DFT results

r²SCAN+rVV10 predicts that a free-standing (001) film of 2 cation layers cut from monoclinic (P21/c) Hf0.5Zr0.5O2 (Hf and Zr in alternate planes, with 2 × (O replaced by 2 F) on each face per 27 Å² cell) (remark: not checked against measurements) has a surface stress fxx (x along the 5.11 Å cell edge, tensile > 0) of -0.45 N/m, a surface stress f⊥ (perpendicular to the 5.11 Å cell edge, positive for tension) of 0.98 N/m and an abs. shear surface stress (along the 5.11 Å cell axis) of 0.20 N/m.